Computed values

In2O3 (amorphous), O atom (bonded to 4 In; 3.82 Å from the defect) at an O vacancy (charge 0; the missing O was bonded to 3 In; nearest metals In at 1.9 Å, In at 2.4 Å, In at 3.1 Å, In at 3.7 Å and In at 3.8 Å) by HSE06 on r2SCAN geometries (remark: such values missed their lab check; a learned potential made the glass; the structure isn't a minimum in HSE06; it may ionize in a larger cell; includes a lasting rearrangement of the glass; the sign means little, as η is near 1) -> ¹⁷O quadrupolar coupling constant C_Q -2.75 MHz
near-interface oxygen vacancy in a-HfO2/a-InGaZnO4, interface 2, depth 4.4 Å into a-HfO2, 3 hafnium neighbors by HSE06 (remark: one site in one model) -> net spin moment, q = +2 0.00 Bohr magnetons, nearest Hf–Hf spacing across the vacancy for q = +2 3.51 Å
elementary step *AlF + *H → *Al + *HF over Mo(110) by optB88-vdW//rev-vdW-DF2 (remark: the same calculation in rev-vdW-DF2 missed its lab check) -> activation barrier from reactants adsorbed at infinite separation 2.45 eV
a-Hf0.5Zr0.5O2 on a-SiO2, Hf atom (bonded to 6 O at 2.01 to 2.40 Å; 5.9 Å into the amorphous Hf0.5Zr0.5O2 from the interface) in a stack by r2SCAN ΔSCF on HSE06 geometries (remark: atoms' shifts narrowly missed their lab check; one small model of the interface; the frozen core made Hf's shifts 21% too large in test molecules) -> Hf 4f BE shift (reference: mean peak position inside the amorphous Hf0.5Zr0.5O2 film) -0.24 eV
hydroxylated α-Al2O3(0001), with 15.3 bridging OH per nm², band of the O-H stretch of weakly hydrogen-bonded OH bonded to two Al (the higher in wavenumber of 2 such; one mode per cell) at the reacting site after the step O-H* + SiMe2(NMe2)2 → O-SiMe2(NMe2)* + HNMe2, 1.4 nm² cell by rev-vdW-DF2 (remark: the product may have lower forms) -> average bond length for the stretching mode 0.966 Å
amorphous Al2O3 on amorphous SiO2, O vacancy (charge +2; 0.5 Å into the amorphous SiO2 from the interface; nearest its centre are Al at 2.1 Å, O at 2.5 Å and Si at 2.6 Å) in a stack by PBEsol on HSE06 geometries (remark: atoms' shifts narrowly missed their lab check; one small model of the interface) -> defect-induced initial-state Al 2p CLS of a single atom at 2.1 Å from the centre of the defect 2.26 eV, defect-induced initial-state O 1s CLS of a single atom at 2.5 Å from the centre of the defect 1.89 eV, defect-induced initial-state Si 2p CLS of a single atom at 2.6 Å from the centre of the defect 1.92 eV, initial-state O 1s binding-energy shift caused by the defect (mean over 2 atoms 2.7 Å from the defect's centre, the 3rd highest in value of 3 sorts there) 1.56 eV, defect-induced O 1s XPS binding energy shift in the initial-state approximation for an atom located 2.7 Å from the center of the defect, ranked 2nd of the 3 types there in descending order of value 1.67 eV, initial-state O 1s core-electron binding energy shift (ΔCEBE) induced by the defect on one atom lying 2.7 Å from its centre, the highest in value of 3 classes at that radius 1.80 eV
rhombohedral indium gallium zinc oxide [R3m], W atom occupying a Ga lattice site, modeled as ordered, 1 x 10^20 defects per cm^3 of charge +3, ignoring phonon scattering by free carriers, mean over all directions by r2SCAN + T-matrix and Boltzmann transport (remark: this method missed its lab check on dopants that give free carriers; the defect's scattering is probably a little low; the real, disordered material conducts heat much less well) -> lattice thermal conductivity κL at 300 K including only the force-constant perturbation of the defect 19.8 W/m·K
MoN [Pnma], Si on Mo's site, rich limits set by the pure elements or spontaneous vacancies, ignoring other compounds by optB86b-vdW on r2SCAN geometries (remark: not checked against measurements; the perfect host can distort, which makes this less sure; may not be converged with the cell's size) -> dissolution energy of Si from bulk Si (Mo-rich) 1.77 eV, dissolution energy of Si from bulk Si (N-rich) 0.70 eV
one V atom on a free-standing trigonal-prismatic (1H) MoSe2 monolayer missing one Se atom from its upper face by HSE06+rVV10 on r2SCAN+rVV10 geometries (remark: not checked against measurements; from below, a trap on the path costs more to leave) -> activation energy for passing through the sheet from above, starting from the landing site 2.93 eV, ΔE‡ for upward passage through the sheet, relative to the landing site on the lower face 1.08 eV
vacuum-separated HfO2 (101) slab containing 2 cation planes and constructed from the tetragonal structure (space group P42/nmc), indices based on a 3.6 × 3.6 × 5.2 Å unit cell, bare surfaces by HSE06 on r2SCAN+rVV10 geometries (remark: not checked against measurements) -> surface energy γ (mean of both faces) 1.14 J/m², total energy relative to the bulk m-phase (P21/c) 948.2 meV per cation, energy of the parent bulk crystal relative to the bulk monoclinic (P21/c) phase 154.7 meV per cation, magnitude of the vacuum-level step across the film 0.00 eV
amorphous Si3N4 with 4.3 NH2 and 4.3 NH per nm², Hf(NO3)4 adsorbed on a full inhibitor layer of acetic acid (bound by AcOH + NH2* → C2H3O2* + NH3; 4.3 per nm²), less one molecule per cell,, 1.16 nm² cell, gas at 10 Pa by transition-state theory on optB88-vdW//r2SCAN+rVV10 (remark: not checked against measurements; one patch of a glass that a learned potential made; the slab has a lower form; with estimated vibrations) -> log10(θ) at adsorption-desorption equilibrium for the intact molecule, 250 °C, reactions ignored -2.1
amorphous phase of In-Ga-Zn-O with 4:2:3 cation stoichiometry, O atom (bonded to 1 In and 2 Ga at 1.86 to 2.17 Å), defect-free, melt-quenched sample 2 by r2SCAN (remark: such values missed their lab check; a learned potential made the glass) -> ¹⁷O quadrupolar coupling constant C_Q 4.55 MHz, EFG asymmetry parameter η 0.41